| formula | case | functional | remark | formation energy [eV] |
|---|---|---|---|---|
| β-silver mercury iodide | V$_\text{Ag}^{0}$ center (site 2 of 2), 35-atom supercell, referenced to the pure elements | HSE06 | doubtful: it includes the strain energy of another functional's geometry | 1.67 |